Al₃Cu₂Co₂ in C2/m was studied in PBEsol, where its formation energy equals -0.21 eV atom⁻¹.
AgCu₂VSe₄ in P-42m was studied in MACE-MPA-0 (machine-learned potential), where its formation energy equals -0.44 eV atom⁻¹.
NpNi₂Sn₂ in I4/mmm was studied in r²SCAN, where its formation energy equals -0.30 eV atom⁻¹.
Within rMS-RPBEl, SC16 gallium monoarsenide in Pa-3 (remark: doubtful: it includes the strain energy of another functional's geometry) is found to have a formation energy of -0.20 eV atom⁻¹. Experimentally, GaAs (F-43m) has a formation enthalpy of -71 kJ/mol (298 K).
L12 MnPt3 in Pm-3m was studied in revTPSS, where its formation energy equals -0.37 eV atom⁻¹.
Within PBEsol, NiCu₅ in P-3m1 is found to have a formation energy of 0.00 eV atom⁻¹.
Within PBEsol, SrCaTeO₅ in Cm is found to have a formation energy of -2.18 eV atom⁻¹.
Within PET-OMat-S (machine-learned potential), TiV6Mn2 in C2/m is found to have a formation energy of -0.15 eV atom⁻¹.